## wurtzite AlN (P63mc), Si on Al's site next to a vacancy of N, charge +1, spin 1/2, about Cs symmetry, nucleus: N with 1 Si at 1.80 Å and 3 Al at 1.91 to 1.94 Å, 1.8 Å from the atom with the most spin
DD-PBE0 on HSE06 geometries results
isotropic ¹⁴N hyperfine coupling a: 18.7 MHz
axial ¹⁴N hyperfine coupling b (A∥ = a + 2b): 2.43 MHz
quadrupole coupling eQVzz/h of ¹⁴N: 0.97 MHz
net spin on the atom (in its Voronoi cell): 0.051 electrons